DFT results

At the r²SCAN+rVV10 level, Ti(OiPr)4 adsorbed on hydroxylated bixbyite Y2O3(111), with 3.1 bridging OH per nm² (coverage 0.52 per nm², intact) shows a shortest bond length between an O atom of the adsorbate and an Y atom of the surface of 2.42 Å, a shortest bond length between an Ti atom of the adsorbate and an O atom of the surface of 1.90 Å, a largest adsorption-induced change in Ti-O bond length of 0.130 Å and a largest adsorption-induced change in C-O bond length of 0.022 Å.